r2SCAN + Boltzmann transport with a constant mean free path predicts that A15 V3Ir [Pm-3n, cubic] (r2SCAN lattice parameters and atomic positions) (remark: not checked against measurements) has an orbital contribution to the transverse MR ratio (3-axis avg., B·λ = 100 T·nm) of 1.4 %, an orbital contribution to the transverse MR ratio (3-axis avg., B·λ = 1000 T·nm) of 42 %, an orbital Δρ/ρ (B ∥ I, three-axis average, Bℓ = 100 T nm) of 0.20 % and an orbital Δρ/ρ (B ∥ I, three-axis average, Bℓ = 1000 T nm) of 3.6 %.
PBEsol on rescaled r2SCAN geometries gives an unsupported (111) film with a thickness of 0.46 nm, made of cubic Mo [Im-3m, cubic] (conduction along [10-1] at 300 K, 5 atomic planes thick) (remark: not checked against measurements; very sensitive to the Fermi level) a width-normalised ballistic conductance for a chemical potential shift of -0.2 eV of 4.28 G₀/nm, a width-normalised ballistic conductance for a chemical potential shift of -0.1 eV of 4.99 G₀/nm, a width-normalised ballistic conductance for a chemical potential shift of +0.1 eV of 0.983 G₀/nm and a width-normalised ballistic conductance for a chemical potential shift of +0.2 eV of 1.25 G₀/nm.
PBE0-D3(BJ)//ωB97X-D3(BJ) gives the loss of F⁻ from BrF2 on gas-phase electron attachment to leave neutral BrF (remark: not checked against measurements) a 0 K thermochemical threshold energy of -1.79 eV.
r2SCAN+rVV10 predicts that H2S on the rutile TiO2 (110) surface, bare (0.87 intact molecules per nm²) has a total Bader charge summed over the adsorbate atoms, net of nuclear charge of 0.10 e and a vacuum-level change caused by the adsorbate of -0.43 eV.